With DFT (PBEsol), we obtain for VAg2 (Immm) (remark: not the ground state; doubtful) an atomic volume of 15.3 Å³/atom.
Calculations on SnVS3Se (Ima2, no. 46) with DFT (PBEsol) (remark: without LO-TO splitting) yield a highest Γ-point phonon frequency of 352 cm⁻¹.
Calculations on Ag5Al4 (Immm) with PET-OMAD-S (machine-learned potential) yield an incompressibility of 104 GPa.
With rVV10, we obtain for VW2Se4Te2 (P3m1, no. 156) a formation energy from the elements of -0.33 eV atom⁻¹.